{"formula": "the reaction N2H4* → 2 NH2* on Ru(10-15) precovered with 1.2 dmpd per nm²", "case": "1.69 nm² cell, dmpd: 2,4-dimethylpentadienyl", "xc": "harmonic transition-state theory on optB88-vdW//rev-vdW-DF2", "remark": "the same calculation in rev-vdW-DF2 missed its lab check on clean surfaces' barriers", "log₁₀ of the forward rate constant k_f (s⁻¹) at 200 °C": 10.7, "log₁₀ of the forward rate constant k_f (s⁻¹) at 300 °C": 11.3, "log₁₀ of the forward rate constant k_f (s⁻¹) at 400 °C": 11.7, "log₁₀(k_−1/s⁻¹), reverse step, per site with θ = 1 for each reacting adsorbate, T = 300 °C": -11.4}
{"formula": "SiH3N(CH3)2* → SiH2N(CH3)2* + H* on tetragonal MoSi2(112), Si-terminated, 4.0 N(CH3)2 nm⁻² precoverage", "case": "in-plane cell area 1.24 nm²", "xc": "harmonic transition-state theory on optB88-vdW//rev-vdW-DF2", "remark": "the same calculation in rev-vdW-DF2 missed its lab check on clean surfaces' barriers; the surface itself rearranges; may be too fast, as any rise to the separated fragments isn't counted", "log₁₀ of the forward rate constant k_f (s⁻¹) at 200 °C": -2.5, "log₁₀ of the forward rate constant k_f (s⁻¹) at 300 °C": -0.1, "log₁₀ of the forward rate constant k_f (s⁻¹) at 400 °C": 1.5, "log10 of the reactive sticking probability at 300 °C, assuming no blocking by the layer": -12.2}
{"formula": "dissociation of adsorbed Ir(CH2CHCH2)3 into adsorbed Ir(CH2CHCH2)2(CH2CHCH) and H on CO-precovered Ir(211) (7.7 CO per nm²)", "case": "in-plane cell area 1.82 nm²", "xc": "harmonic transition-state theory on optB88-vdW//rev-vdW-DF2", "remark": "the same calculation in rev-vdW-DF2 missed its lab check on clean surfaces' barriers; may be too fast, as any rise to the separated fragments isn't counted", "log₁₀ of the forward rate constant k_f (s⁻¹) at 200 °C": 5.1, "log₁₀ of the forward rate constant k_f (s⁻¹) at 300 °C": 6.5, "log₁₀ of the forward rate constant k_f (s⁻¹) at 400 °C": 7.4}
{"formula": "the reaction HCHO* → HCO* + H* on Rh(111) precovered with 3.0 CH2CHCH2 per nm²", "case": "1.01 nm² cell", "xc": "harmonic transition-state theory on r²SCAN+rVV10//rev-vdW-DF2", "remark": "the same calculation in rev-vdW-DF2 missed its lab check on clean surfaces' barriers; the slab's lower magnetic state isn't used", "log₁₀ of the forward rate constant k_f (s⁻¹) at 200 °C": 13.0, "log₁₀ of the forward rate constant k_f (s⁻¹) at 300 °C": 13.1, "log₁₀ of the forward rate constant k_f (s⁻¹) at 400 °C": 13.1, "log₁₀(k_−1/s⁻¹), reverse step, per site with θ = 1 for each reacting adsorbate, T = 300 °C": 6.3}
{"formula": "HCOOH* dissociation to CHOH* and O* on the Mo(110) surface at a Cp precoverage of 2.3 nm⁻²", "case": "in-plane cell area 1.75 nm²", "xc": "harmonic transition-state theory on RPBE//rev-vdW-DF2", "remark": "the barrier may be too high, as the path starts above the reactants' lowest state", "log₁₀ of the forward rate constant k_f (s⁻¹) at 200 °C": 9.5, "log₁₀ of the forward rate constant k_f (s⁻¹) at 300 °C": 10.1, "log₁₀ of the forward rate constant k_f (s⁻¹) at 400 °C": 10.6}
{"formula": "the reaction NH3* → NH2* + H* on Al-terminated D023-ZrAl3(110)", "xc": "harmonic transition-state theory on RPBE//rev-vdW-DF2", "log₁₀ of the forward rate constant k_f (s⁻¹) at 200 °C": 3.1, "log₁₀ of the forward rate constant k_f (s⁻¹) at 300 °C": 4.7, "log₁₀ of the forward rate constant k_f (s⁻¹) at 400 °C": 5.9, "log₁₀(k_−1/s⁻¹), reverse step, per site with θ = 1 for each reacting adsorbate, T = 300 °C": -1.4, "log₁₀ of the surface reaction probability per collision from the gas phase at 300 °C": -5.6}
{"formula": "elementary step AlI3* → AlI2* + I* on NiAl(110) (Al/Ni termination) precovered with 3.7 cyclopentadienyl (Cp) per nm²", "case": "in-plane cell area 1.64 nm²", "xc": "harmonic transition-state theory on RPBE//rev-vdW-DF2", "remark": "an adsorbed state may be short-lived; it may split as it lands; the barrier may be too high, as the path starts above the reactants' lowest state; the saddle has no imaginary mode on a rigid slab; may be too fast, as any rise to the separated fragments isn't counted", "log₁₀ of the forward rate constant k_f (s⁻¹) at 200 °C": -7.4, "log₁₀ of the forward rate constant k_f (s⁻¹) at 300 °C": -3.9, "log₁₀ of the forward rate constant k_f (s⁻¹) at 400 °C": -1.5}
{"formula": "the reaction cyclo[CCCHCHCH]* → CHCHCHCC* on Al/Cu-terminated η2-CuAl(001) (axes b < c < a)", "xc": "harmonic transition-state theory on RPBE//rev-vdW-DF2", "log₁₀ of the forward rate constant k_f (s⁻¹) at 200 °C": -5.6, "log₁₀ of the forward rate constant k_f (s⁻¹) at 300 °C": -2.3, "log₁₀ of the forward rate constant k_f (s⁻¹) at 400 °C": 0.1}
{"formula": "bond-breaking step that turns adsorbed H2O into adsorbed OH plus hydrogen adatom on Al/Ru-terminated RuAl(110)", "xc": "harmonic transition-state theory on RPBE//rev-vdW-DF2", "log₁₀ of the forward rate constant k_f (s⁻¹) at 200 °C": 6.6, "log₁₀ of the forward rate constant k_f (s⁻¹) at 300 °C": 7.5, "log₁₀ of the forward rate constant k_f (s⁻¹) at 400 °C": 8.2, "log₁₀(k_−1/s⁻¹), reverse step, per site with θ = 1 for each reacting adsorbate, T = 300 °C": 2.1, "log₁₀ of the surface reaction probability per collision from the gas phase at 300 °C": -6.2}
{"formula": "SiH2CH3* fragmentation step giving CH3* + SiH2* on an Pt(111) slab", "xc": "harmonic transition-state theory on RPBE//rev-vdW-DF2", "remark": "the path may rise further; only an estimate, as no saddle converged; further bonds break past the saddle", "log₁₀ of the forward rate constant k_f (s⁻¹) at 200 °C": 12.0, "log₁₀ of the forward rate constant k_f (s⁻¹) at 300 °C": 12.0, "log₁₀ of the forward rate constant k_f (s⁻¹) at 400 °C": 12.0, "log₁₀(k_−1/s⁻¹), reverse step, per site with θ = 1 for each reacting adsorbate, T = 300 °C": 9.0}